Calculated properties

With r2SCAN+rVV10, we obtain for intermetallic BaAgBi (P63/mmc) a shortest Ag–Bi bond length of 2.86 Å and a shortest Ba–Ag bond length of 3.67 Å.